Relaxed structures from a DFT study of an N vacancy near the interface of Al2O3 on Al0.25Ga0.75N(0001)

They can include metastable forms and reference structures, such as a clean host or a free molecule. Learned potentials proposed many of the starting structures, and made any amorphous part.

A periodic cell (Al142Ga112H8N149O158, charge -1), relaxed in HSE06:
569
Lattice="11.037 11.47 0 -11.92 11.47 0 -0.3357 -0.4538 23.5157" pbc="T T T"
N -8.459 12.35 0.007
N 3.03 12.364 0.024
N 5.118 14.649 0.046
N 2.507 4.004 0.118
N -0.543 4.805 0.122
N -3.646 5.501 0.073
N 0.787 10.111 0.075
N 2.057 15.486 0.127
N 0.374 21.599 0.062
N 0.34 1.693 0.209
N 4.703 6.287 0.218
N 6.929 8.541 0.196
N -4.566 8.601 0.194
N -0.127 13.195 0.231
N -3.261 13.948 0.184
N 8.265 13.873 0.157
N -1.039 16.33 0.194
N 4.265 17.762 0.214
N 1.724 7.096 0.297
N -1.452 7.862 0.333
N -7.537 9.333 0.261
N 3.94 9.33 0.262
N 9.106 10.931 0.338
N -2.386 10.958 0.34
N -5.397 11.636 0.327
N 6.083 11.617 0.332
N 1.301 18.56 0.302
N -1.789 19.427 0.334
Al -6.781 12.915 0.713
Al 4.722 12.919 0.732
Ga -9.748 13.659 0.721
Ga 1.715 13.663 0.732
Ga 6.893 15.192 0.69
Ga -4.754 15.348 0.699
Ga -7.594 15.948 0.75
Ga -1.016 3.013 0.754
Ga 1.217 5.264 0.804
Ga -1.917 6.013 0.811
Ga -4.946 6.77 0.786
Ga -8.917 10.636 0.764
Ga 2.564 10.623 0.766
Ga -0.54 11.368 0.817
Ga -1.508 14.535 0.801
Ga 3.857 15.935 0.77
Ga 0.743 16.746 0.836
Ga -5.044 17.94 0.837
Ga -0.974 22.815 0.813
Al 3.51 7.558 0.851
Ga 0.349 8.365 0.858
Ga -2.823 9.119 0.904
Ga 8.659 9.072 0.907
Al -5.821 9.843 0.869
Al 5.679 9.782 0.864
Al -3.664 12.243 0.895
Al 7.83 12.185 0.885
Ga -2.474 17.652 0.913
Al 3.047 19.047 0.861
Ga -0.042 19.87 0.873
N -0.973 2.975 2.709
N 4.311 4.477 2.725
N -4.959 6.803 2.742
N 3.4 7.556 2.744
N -8.926 10.676 2.729
N 2.549 10.667 2.728
N -6.757 12.867 2.671
N 4.725 12.861 2.678
N -9.775 13.642 2.702
N 1.708 13.641 2.71
N -1.409 14.448 2.747
N 6.949 15.199 2.691
N 3.873 15.96 2.732
N 2.961 19.035 2.748
N 1.232 5.305 2.761
N -1.874 6.019 2.767
N 0.388 8.311 2.8
N -2.759 9.097 2.821
N 8.733 9.092 2.832
N -5.823 9.895 2.756
N 5.664 9.876 2.755
N -0.535 11.376 2.761
N 10.945 11.376 2.759
N -3.683 12.158 2.774
N 7.794 12.156 2.766
N -4.518 15.182 2.766
N 0.812 16.776 2.785
N -5.371 18.238 2.788
N -0.027 19.795 2.819
N -2.252 17.502 2.896
Ga 2.55 3.979 3.338
Ga 4.773 6.272 3.328
Ga 3.872 9.357 3.345
Al 6.057 11.64 3.334
Al -5.424 11.662 3.34
Al -8.48 12.41 3.337
Al 2.997 12.399 3.338
Ga -6.281 14.667 3.336
Ga 5.193 14.66 3.32
Ga 0.359 1.703 3.353
Ga -0.533 4.751 3.378
Ga -3.652 5.505 3.358
Al 1.685 7.046 3.372
Ga -1.414 7.812 3.382
Ga -4.53 8.584 3.408
Ga 6.963 8.552 3.398
Ga -7.614 9.373 3.353
Ga 0.806 10.119 3.399
Ga -2.323 10.897 3.395
Ga 9.158 10.889 3.393
Ga -0.082 13.173 3.364
Ga -3.191 13.947 3.383
Ga 8.286 13.946 3.353
Ga 2.11 15.446 3.354
Ga -0.95 16.221 3.423
Ga -4.054 16.961 3.409
Ga 4.31 17.753 3.357
Al 1.244 18.52 3.392
Ga -1.832 19.298 3.423
Ga 0.371 21.6 3.409
N -5.4 11.65 5.246
N 6.079 11.647 5.24
N 0.31 1.726 5.315
N -2.698 2.478 5.315
N 2.541 3.978 5.298
N -0.554 4.708 5.342
N -3.669 5.544 5.315
N -6.681 6.313 5.317
N 4.795 6.311 5.311
N 1.663 7.035 5.276
N -1.445 7.838 5.337
N -7.638 9.389 5.307
N 3.84 9.385 5.302
N 0.825 10.126 5.347
N -8.516 12.37 5.259
N 2.964 12.365 5.259
N -0.124 13.187 5.326
N -3.128 13.936 5.349
N -6.282 14.681 5.302
N 5.205 14.682 5.282
N 2.11 15.444 5.309
N 1.23 18.507 5.293
N -4.49 8.562 5.361
N 6.993 8.562 5.366
N -10.65 10.136 5.356
N -2.306 10.836 5.352
N 9.172 10.845 5.353
N -0.973 16.166 5.387
N -4.096 17.008 5.366
N -1.873 19.326 5.375
Ga 2.095 2.196 5.941
Al -0.976 2.96 5.944
Ga -4.064 3.733 5.916
Ga 4.318 4.51 5.889
Ga 1.222 5.254 5.944
Ga -1.875 6.027 5.92
Al -4.947 6.806 5.911
Al 6.532 6.803 5.909
Ga -8.044 7.584 5.92
Ga 3.434 7.576 5.906
Ga 0.349 8.326 5.934
Al -2.743 9.085 5.931
Al 8.734 9.091 5.94
Ga -5.846 9.871 5.914
Ga 5.636 9.863 5.907
Al -8.925 10.637 5.927
Al 2.553 10.628 5.922
Ga -3.634 12.147 5.932
Ga 7.842 12.151 5.922
Ga -6.746 12.9 5.905
Ga 4.736 12.895 5.898
Ga 1.659 13.659 5.948
Ga -4.503 15.197 5.926
Ga 3.883 15.974 5.893
Ga -2.3 17.499 5.929
Ga -0.091 -0.076 5.963
Ga -0.53 11.386 5.964
Al -1.408 14.422 5.966
Ga 0.793 16.722 5.966
Ga -0.084 19.806 5.951
N 4.268 4.497 7.835
N -4.942 6.807 7.801
N 6.532 6.81 7.804
N -2.723 9.098 7.83
N 8.753 9.104 7.839
N -8.908 10.608 7.829
N 2.568 10.607 7.826
N 3.835 15.965 7.836
N -0.056 -0.048 7.923
N 2.058 2.229 7.923
N -0.98 2.907 7.858
N -4.039 3.702 7.872
N 1.25 5.226 7.926
N -1.859 6.012 7.864
N -8.038 7.623 7.875
N 3.433 7.623 7.867
N 0.349 8.315 7.886
N -5.89 9.876 7.865
N 5.586 9.879 7.861
N -0.496 11.416 7.925
N -3.634 12.17 7.894
N 7.843 12.179 7.885
N -6.759 12.913 7.859
N 4.721 12.916 7.853
N 1.622 13.696 7.929
N -1.414 14.371 7.877
N -4.481 15.166 7.884
N 0.821 16.697 7.944
N -2.293 17.485 7.878
N -0.084 19.79 7.9
Ga -6.716 6.297 8.415
Ga 4.759 6.299 8.41
Ga -4.515 8.618 8.438
Ga 6.96 8.62 8.436
Ga -6.294 14.707 8.434
Ga 5.189 14.703 8.439
Al 0.33 1.692 8.539
Al -2.729 2.451 8.458
Al 2.572 3.971 8.475
Ga -0.57 4.719 8.502
Ga -3.635 5.523 8.467
Ga 1.682 7.053 8.502
Ga -1.418 7.793 8.503
Al -7.618 9.38 8.468
Al 3.859 9.378 8.463
Ga -10.666 10.099 8.537
Ga 0.812 10.093 8.534
Ga -2.281 10.884 8.502
Ga 9.196 10.891 8.499
Ga -5.417 11.661 8.502
Ga 6.061 11.661 8.499
Ga -8.525 12.393 8.506
Ga 2.959 12.389 8.508
Al -0.105 13.156 8.546
Al -3.168 13.917 8.459
Al 2.138 15.437 8.482
Ga -1.006 16.189 8.506
Ga -4.075 16.995 8.459
Ga 1.245 18.526 8.511
Ga -1.858 19.267 8.503
N -2.7 2.473 10.343
N -6.705 6.276 10.337
N 4.769 6.279 10.333
N -3.139 13.94 10.342
N 2.651 3.98 10.389
N -3.665 5.535 10.418
N -4.537 8.697 10.374
N 6.939 8.702 10.373
N -7.621 9.414 10.367
N 3.856 9.415 10.363
N 9.217 10.888 10.447
N -6.319 14.74 10.372
N 5.166 14.738 10.378
N 2.218 15.446 10.392
N -4.107 17.009 10.412
N 0.303 1.683 10.492
N -0.602 4.699 10.476
N 1.695 7.027 10.48
N -1.415 7.759 10.453
N -10.626 10.046 10.503
N 0.854 10.041 10.502
N -2.26 10.882 10.451
N -5.455 11.674 10.466
N 6.023 11.677 10.463
N -8.554 12.361 10.475
N 2.931 12.359 10.481
N -0.131 13.147 10.497
N -1.038 16.169 10.48
N 1.259 18.5 10.485
N -1.854 19.234 10.453
Ga -4.072 3.715 10.919
Ga 1.235 5.199 10.889
Ga -4.515 15.188 10.9
Ga 0.8 16.669 10.883
Al -1.02 2.933 11.04
Al 4.383 4.562 10.979
Ga -4.971 6.866 10.958
Ga 6.505 6.868 10.952
Ga -7.978 7.597 10.97
Ga 3.497 7.598 10.963
Ga -2.728 9.106 10.999
Ga 8.749 9.11 10.992
Al -5.881 9.907 10.986
Al 5.594 9.91 10.986
Ga -6.796 12.981 11.013
Ga 4.686 12.982 11.027
Al -1.457 14.401 11.034
Al 3.946 16.029 10.986
Ga 2.083 2.23 11.058
Ga 0.343 8.254 11.142
Al -8.923 10.602 11.106
Al 2.557 10.599 11.108
Ga -3.634 12.161 11.052
Ga 7.843 12.16 11.054
Ga 1.649 13.697 11.064
Ga -0.098 19.726 11.142
Ga -1.938 6.01 11.172
Ga -11.977 11.287 11.181
Ga -0.496 11.284 11.182
Ga -2.379 17.483 11.16
H -3.592 12.197 12.593
H 7.88 12.194 12.594
O 1.155 4.985 12.72
O -4.871 7.344 12.724
O 6.6 7.352 12.718
O -6.141 9.901 12.727
O 5.327 9.917 12.728
O -4.592 14.825 12.728
O -7.186 16.23 12.749
O 0.74 16.458 12.713
O -7.591 7.475 12.772
O 3.88 7.488 12.768
O -2.405 8.955 12.822
O -7.188 13.476 12.829
O 4.299 13.485 12.85
O 6.893 14.833 12.753
O 4.3 16.225 12.753
O -2.848 20.435 12.814
O -1.074 2.975 12.868
O -8.884 10.785 12.902
O 2.589 10.783 12.906
O -1.508 14.437 12.859
O 1.868 2.416 12.982
O -2.471 6.11 13.009
O 0.237 7.869 13.046
O -0.24 10.719 12.989
O 1.44 13.894 12.986
O -2.915 17.59 12.994
O -0.197 19.341 13.044
O -0.681 22.197 12.988
Al -3.76 19.122 13.544
Al -3.314 7.644 13.558
Al -6.238 14.837 13.603
Al 5.25 14.846 13.631
Al -2.721 2.847 13.749
Al 0.511 3.558 13.667
Al -6.147 8.288 13.692
Al 5.324 8.303 13.689
Al -3.168 14.3 13.721
Al 0.075 15.034 13.655
Al 3.998 6.049 13.788
Al 0.835 6.367 13.784
Al -7.314 10.723 13.83
Al 4.161 10.745 13.84
Al 3.562 17.505 13.795
Al 0.409 17.838 13.775
Al -0.9 9.186 13.946
Al -1.343 20.659 13.94
Al -8.6 13.604 13.964
Al 2.884 13.626 13.986
Al 1.143 11.142 14.185
Al -10.342 11.15 14.188
O -0.367 5.351 14.595
O 2.414 6.173 14.64
O -3.221 12.743 14.622
O 8.25 12.75 14.626
O -0.796 16.804 14.566
O 1.98 17.636 14.645
O 6.97 8.57 14.74
Al -2.146 5.704 14.801
O -4.506 8.558 14.752
O -6.379 11.861 14.811
O 5.111 11.872 14.825
O -7.785 14.966 14.82
O 3.711 14.991 14.85
Al -2.578 17.173 14.771
O -6.367 6.775 14.914
O 5.106 6.789 14.907
O -7.228 9.296 14.863
O 4.248 9.313 14.87
O -1.881 7.602 14.99
O -8.822 12.142 14.988
O 2.671 12.145 14.989
O -5.229 14.357 15.047
O -2.911 15.428 15.002
O -2.309 19.079 14.963
O 0.441 0.799 15.069
O -2.458 3.954 15.05
O 0.746 9.64 15.126
O -1.996 10.192 15.112
O 9.48 10.198 15.108
O 0.012 12.264 15.06
O 6.25 14.379 15.092
O 0.311 21.115 15.116
Al -1.74 11.912 15.252
Al 9.728 11.919 15.262
O 0.843 3.353 15.401
Al -4.874 12.542 15.424
Al 6.609 12.556 15.447
O 0.42 14.814 15.387
O -3.956 5.85 15.536
O -4.397 17.326 15.523
Al -3.464 9.538 15.836
Al 8.008 9.55 15.826
Al -4.963 7.238 16.009
Al 6.515 7.247 15.997
Al -4.43 15.596 16.124
Al -3.978 4.138 16.186
Al -0.118 4.747 16.33
Al -0.532 16.201 16.3
Al 2.356 6.354 16.411
O -4.21 11.003 16.399
O 7.276 11.011 16.407
Al -7.408 12.216 16.353
Al 4.08 12.22 16.364
Al 1.927 17.817 16.416
Al 0.546 1.934 16.561
Al -7.444 9.023 16.553
Al 4.033 9.033 16.56
Al 0.12 13.394 16.553
Al -7.62 15.305 16.55
Al 3.912 15.322 16.594
O -8.959 8.098 16.723
O 2.518 8.104 16.729
O -2.153 17.172 16.745
O -1.172 1.292 16.779
O -1.732 5.691 16.814
Al 0.984 9.102 16.777
O -1.593 12.743 16.774
O 0.305 17.614 16.837
Al 0.554 20.579 16.765
O 0.735 6.162 16.852
Al -1.833 7.472 16.919
Al -2.263 18.96 16.871
O -3.492 8.173 16.978
O -5.768 12.801 17.023
O 5.715 12.795 17.049
O -3.927 19.644 16.951
O -8.117 13.719 17.141
O 3.375 13.73 17.141
O -6.023 15.853 17.143
O -6.168 7.941 17.224
O 5.32 7.956 17.222
O 5.486 15.883 17.238
O 3.248 5.099 17.263
O -0.682 8.788 17.309
O -7.523 10.652 17.29
O 3.951 10.66 17.307
O 2.82 16.571 17.292
O -1.112 20.261 17.282
O -0.64 14.877 17.533
O -0.212 3.418 17.553
O -3.416 15.165 17.594
O -2.99 3.707 17.67
Al 6.726 11.737 17.94
Al -4.759 11.752 17.922
Al -2.305 13.85 17.927
Al -1.871 2.388 17.956
O -10.426 12.801 18.003
O 1.076 12.792 17.995
O -9.921 9.801 18.354
O 1.549 9.803 18.368
Al -2.806 16.726 18.424
Al -2.408 5.248 18.561
O -3.433 12.578 18.626
O 8.043 12.575 18.648
Al -8.671 13.706 18.831
Al 2.794 13.703 18.814
O -2.209 18.588 18.804
O -1.766 7.111 18.856
Al -6.422 7.587 18.949
Al 5.065 7.592 18.949
Al -6.095 16.015 18.925
Al -1.205 9.237 18.982
Al -1.65 20.686 18.958
O -5.585 10.71 19.085
O 5.903 10.684 19.098
Al -10.407 11.382 19.095
Al 1.073 11.387 19.108
Al 5.432 16.019 19.062
O 2.088 3.606 19.198
O 4.642 5.92 19.236
O -2.806 10.031 19.23
O 8.669 10.014 19.198
Al -7.406 10.565 19.211
Al 4.079 10.569 19.229
O -0.649 10.951 19.196
O 1.631 15.062 19.238
O -1.088 22.397 19.172
Al 0.266 3.375 19.339
Al 2.92 5.221 19.254
O -7.752 8.729 19.258
O 3.731 8.733 19.261
Al -0.206 14.876 19.346
Al 2.472 16.687 19.253
O 4.193 17.395 19.301
O 1.227 18.029 19.346
O 1.672 6.565 19.368
O -8.531 11.982 19.447
O -1.303 16.343 19.409
O -4.429 16.628 19.362
O -0.932 2.068 19.486
O -0.849 4.85 19.494
Al 1.931 8.369 19.538
O 2.947 11.997 19.477
O -1.39 13.563 19.48
O -7.148 14.691 19.52
O 4.312 14.677 19.536
Al 1.484 19.833 19.524
O -3.964 5.122 19.578
Al -2.095 11.89 19.585
Al 9.393 11.864 19.57
Al -0.203 6.58 19.7
Al -4.382 9.615 19.737
Al 7.109 9.575 19.739
Al -0.653 18.046 19.672
O -5.003 8.027 19.817
O 6.502 7.98 19.818
O -0.343 19.889 19.934
O 0.098 8.435 19.962
O -10.352 11.12 21.003
O 1.128 11.131 21.023
Al -4.327 16.554 21.13
O 0.538 3.559 21.214
O 3.093 5.02 21.163
O -7.518 10.527 21.187
O 3.964 10.53 21.195
O -5.217 13.511 21.161
O 6.248 13.488 21.222
O 0.043 15.065 21.237
O 2.585 16.516 21.18
O -9.453 8.585 21.343
O -2.67 12.036 21.307
O 8.818 11.991 21.29
O 2.031 8.599 21.351
O -8.573 13.665 21.36
O 2.925 13.683 21.435
Al -6.714 14.332 21.433
Al 4.754 14.332 21.428
O -6.058 16.201 21.426
O 5.331 16.156 21.424
O -1.144 17.754 21.432
O -2.561 3.769 21.48
Al -3.906 5.049 21.52
O -0.695 6.296 21.459
O 7.241 9.637 21.503
O -4.259 9.685 21.506
Al -8.763 11.845 21.548
O -3.056 15.333 21.496
O -3.481 6.851 21.611
O -6.676 7.561 21.604
O 4.803 7.558 21.581
O -1.477 9.218 21.634
Al 0.459 9.531 21.644
Al 2.723 11.85 21.56
O -3.918 18.233 21.634
O -1.909 20.67 21.604
Al 0.016 20.995 21.636
Al -0.905 4.473 21.724
Al 2.231 3.565 21.756
Al -4.873 8.001 21.766
Al 6.604 7.963 21.811
Al 7.865 13.509 21.778
Al -3.648 13.555 21.823
Al 1.755 15.043 21.756
Al -1.374 15.98 21.833
Al 4.486 5.815 21.915
Al -7.832 8.924 21.91
Al 3.657 8.918 21.916
Al 4.009 17.286 21.863
Al -1.872 7.476 22.023
Al -2.755 10.424 22.037
Al 8.735 10.388 22.04
Al -2.296 18.929 22.05
H -0.001 1.213 22.706
H -0.481 12.725 22.727
H 1.371 6.667 22.794
H 5.776 11.138 22.824
H -5.7 11.158 22.82
H 0.93 18.13 22.799
N -6.795 14.124 23.472
